{"formula": "Cu1 N1 Ti3", "sg": "Cmcm, No. 63", "case": "(130) slab", "xc": "DFT (r2SCAN)", "vacuum work function [eV]": 3.9}
{"formula": "Ag3 Bi1 Te4", "sg": "P2/m, No. 10", "case": "(111) slab", "xc": "r2SCAN+rVV10", "vacuum work function [eV]": 5.0}
{"formula": "TaRuP", "sg": "Pnma", "case": "(013) surface", "xc": "DFT (r2SCAN)", "vacuum work function [eV]": 4.2}
{"formula": "Hf5 Ni1 Pb3", "sg": "P63/mcm, No. 193", "case": "(11-20) slab, NSP calculation", "xc": "r2SCAN+rVV10", "vacuum work function [eV]": 4.2}